First-principles data

PbZn₁₆Hf₁₅O₄₈(112̄0) in R3 | r²SCAN | E_surf: 1.61 J/m^2
CaMgCu₂P₂(0001) in P3̄m1 | r2SCAN+rVV10 | E_surf: 1.13 J/m^2
Co₂Ga₂GeSb(0001) in R3m, non-spin-polarized | PBEsol | E_surf: 0.76 J/m^2
Zn8Al8BiAs7S8 in Cm, (31-1) surface | r²SCAN | E_surf: 0.58 J/m^2
TlCd₂O₂(BO₃) in C2/m, (221)-oriented surface | r²SCAN (remark: may be polar) | E_surf: 0.68 J/m^2
manganese arsenide(0001) in P6₃/mmc | r²SCAN | E_surf: 1.11 J/m^2
Li2FeO2 in C2/m, (001) surface | r²SCAN | E_surf: 0.57 J/m^2
Ag2PbMgS4 in I-4, (100) surface | r2SCAN+rVV10 | E_surf: 0.44 J/m^2
Ba₂₄Ir(BO₃)₈P₇(101̄1) in P3̄m1 | r²SCAN (remark: may be polar) | E_surf: 0.92 J/m^2
Ga5Al3GeO14 in C2/m, (20-1) surface | r²SCAN (remark: perhaps lowered by a distortion) | E_surf: 1.23 J/m^2
manganese(II) thiocyanate(111̄) in C2/m | r2SCAN+rVV10 | E_surf: 0.25 J/m^2
Mg₄Zn₇O₁₁(010) in Cc | r²SCAN | E_surf: 1.24 J/m^2
CdScHf₂N₂(101̄0) in P6₃/mmc | LDA | E_surf: 1.85 J/m^2
CuMg₄O₅(001) in Pnnm | r2SCAN+U | E_surf: 1.05 J/m^2
AlSeI in Pnma, (010) surface | r2SCAN+rVV10 | E_surf: 0.11 J/m^2
Ti₆Al₂O(311) in Fm3̄m | r²SCAN | E_surf: 2.34 J/m^2
LiTa3O3 in Pm-3m, (210) surface | r²SCAN | E_surf: 1.44 J/m^2
Ca₆Sc₁₅Th₂HfO₃₂(100) in Pm | r²SCAN | E_surf: 1.17 J/m^2
Co₅Ni₂Pt₅(112) in P4/mmm | r²SCAN | E_surf: 1.99 J/m^2
Ge₃Se₅(0001) in P3̄m1 | PBEsol | E_surf: 0.06 J/m^2
Hf₂GeAs₃(110) in P4̄m2 | r²SCAN | E_surf: 1.01 J/m^2
Ba₆Ti₅OS₁₅(011) in C222₁ | r²SCAN | E_surf: 0.49 J/m^2
MnHfN₂(120) in Pna2₁ | r²SCAN | E_surf: 1.77 J/m^2
YThSi₂(111) in Pmma | r²SCAN | E_surf: 1.11 J/m^2